Computed values

At the RPBE level, an O vacancy near the interface of SiO2 on a Si0.5Ge0.5(001) layer strained to the Si lattice (2.0 Å into the amorphous SiO2 from interface 1, total charge 0, reaction: Si-Si + HF → Si-F + H-Si) (remark: one path at one site in one model; an end point may not be fully relaxed; more than one step, with one saddle converged; not checked against measurements) shows an ETS relative to neutral site + HF(g) of 1.52 eV.